First-principles data

| Crystal | Symmetry | Case | Functional | Result |
|---|---|---|---|---|
| triclinic Mg2N5SbSc2 | #2 | - | r²SCAN+rVV10 | bulk modulus 189 GPa |
| tetragonal CdCr8Mg2Pd9Pt4 | #123 | - | r²SCANh | atomic volume 15 Å³/atom |
| triclinic Ca3Li6MgN8P2(110) slab | #1 | - | r2SCAN | surface energy 1.1 J m-2 |
| cubic TiW2 | #227 | - | r2SCAN | total magnetic moment per atom 0.0 Bohr magnetons per atom |
| hexagonal C3Ta2W(20-21) slab | #186 | - | PBEsol | surface energy 3.2 J m-2 |
| rhombohedral Au2N5Zr6 | #166 | - | r2SCAN | volumetric mass density 9.28 g cm⁻³; ΔE vs. competing phases 82 meV/atom; atomisation energy per atom 6.56 eV/atom; N(E_F) 0.49 per eV per atom |
| hexagonal GeTh(10-11) slab | #194 | - | r2SCAN | surface energy 1.3 J m-2 |
| monoclinic gallium oxide | - | - | r2SCAN | ε_STH − ε_VBM 1.84 eV; E_ST (hole) 0.68 eV |
| monoclinic O8PbSn3 | #15 | - | r²SCAN+rVV10 | G 78 GPa; E 204 GPa |
| tetragonal Pt4ScZn3(104) slab | #123 | slab: large | RPBE | adsorption energy of atomic carbon at the GGA-RPBE level 3.13 eV; adsorption energy of atomic oxygen at the GGA-RPBE level -1.45 eV; carbon adsorption energy minus oxygen adsorption energy calculated with the RPBE functional 4.58 eV |
| orthorhombic AgCu3O4(201) slab | #47 | - | r2SCAN | surface energy 0.6 J m-2 |
| tetragonal actinium oxyiodide (AcOI) | #129 | (001) surface plane | r²SCAN+rVV10 | ionization energy 6.8 eV |